{"compound": "anatase-type ZrO2", "space_group": "I41/amd", "method": "DFT-HSE06", "remark": "doubtful: it includes the strain energy of another functional's geometry", "energy of formation [eV/atom]": -3.64, "lab value": "ZrO2 (phase not stated): formation enthalpy = -259 kcal/mol (298 K)"}
{"compound": "CsK2I3", "space_group": "P-3m1, No. 164", "method": "AM05", "elastic constant C13 [GPa]": 6.92, "elastic constant C33 [GPa]": 13.67, "elastic constant C44 [GPa]": 6.96, "Poisson's ratio (Hill average)": 0.273, "longitudinal speed of sound in a polycrystal [km/s]": 2.178, "transverse speed of sound in a polycrystal [km/s]": 1.217}
{"compound": "YAuSnS3", "space_group": "Cmcm, No. 63", "system": "(001)-plane biaxial strain: -0.75%", "method": "DFT-r2SCAN", "hole mass (harmonic mean over directions) [m_e]": 0.342, "energy relative to the unstrained cell [meV/atom]": 0.815, "mean in-plane stress, positive in tension [GPa]": -0.669}
{"compound": "Ni3Sb2", "space_group": "Ibam, No. 72", "method": "HISS", "theoretical band gap [eV]": 0.00}